Pd-site Au (AuPd) in PdSe<sub>2</sub> [Pa-3] (1 in 8) was studied in PW91, where its DOS near E<sub>F</sub> (about ±0.4 eV) equals 0.549 states/eV per atom. A neutral vacancy on the C sublattice (v<sub>C</sub>) in CV<sub>2</sub> [P-3m1] (27-atom cell) was studied in WC, where its DOS near E<sub>F</sub> (about ±0.4 eV) equals 0.734 states/eV per atom. Within GGA-PBEsol, TaWSi<sub>2</sub>C<sub>4</sub> [P3m1] is found to have a DOS near E<sub>F</sub> (about ±0.4 eV) of 0.374 states/eV per atom. Within GGA-PBEsol, SrHfZn<sub>4</sub>Sb<sub>4</sub> [P2/m] is found to have a DOS near E<sub>F</sub> (about ±0.4 eV) of 0.374 states/eV per atom. Within GGA-PBEsol, a neutral vacancy on the Ga sublattice (VGa) (next to 4 N) in Ga<sub>3</sub>AlN<sub>3</sub>As [P3m1] (32-atom cell) is found to have a DOS near E<sub>F</sub> (about ±0.4 eV) of 0.097 states/eV per atom. Within GGA-PBEsol, neutral O at an interstitial site (O<sub>i</sub>) in L10 PdPt [P4/mmm] (32-atom cell) (remark: doubtful) is found to have a DOS near E<sub>F</sub> (about ±0.4 eV) of 1.375 states/eV per atom. Mg substituting for Ag in hcp Ag [P63/mmc] (1 in 36) was studied in GGA-PBEsol (remark: doubtful), where its DOS near E<sub>F</sub> (about ±0.4 eV) equals 0.266 states/eV per atom. Within WC, Mo<sub>3</sub>Al<sub>3</sub>Si<sub>2</sub>Ge [C2] is found to have a DOS near E<sub>F</sub> (about ±0.4 eV) of 0.457 states/eV per atom. Sn2Si4C5Ge [Cm] was studied in PBE+D3(BJ), where its DOS near E<sub>F</sub> (about ±0.4 eV) equals 0.063 states/eV per atom. Within revTPSS, C-site P (PC) in TaNb<sub>2</sub>CN<sub>2</sub> [C2] (under +2.4% of biaxial strain in the (100) plane (on the ordered crystal's own axes), 1 in 4) is found to have a DOS near E<sub>F</sub> (about ±0.4 eV) of 0.372 states/eV per atom. A neutral vacancy on the Fe sublattice (VFe) in FeCo<sub>3</sub> [P4/mmm] (32-atom cell) was studied in GGA-PBEsol, where its DOS near E<sub>F</sub> (about ±0.4 eV) equals 1.160 states/eV per atom, its spin polarization P close to the Fermi level equals -49.84 %, its total magnetization of the cell equals 56.58 μB and its maximum local spin moment equals 2.644 μB. Ti<sub>4</sub>ZnSnN<sub>2</sub> [P-6m2] was studied in rev-vdW-DF2, where its DOS near E<sub>F</sub> (about ±0.4 eV) equals 0.533 states/eV per atom.